Simulation summary

Li2Sr (space group Fd-3m, no. 227), Sr-site Na, site fraction 1/16
functional: GGA-PBEsol
substitution energy E_sub: 0.0 eV

rock-salt LiCl (space group Fm-3m), (110) surface, 9.0 Å film
functional: MS2
electron affinity χ: 1.3 eV

CuSn4, (110) film, about 8 Å thick, with Au for the outermost Sn
functional: GGA-PBE
work function Φ: 4.1 eV

Rb2ZnNiCl6 (space group P-3, no. 147), Rb-site Cs, site fraction 1/6
functional: r²SCAN
net spin magnetization integrated over the cell: 5.999 μB
largest on-site spin moment: 1.578 μB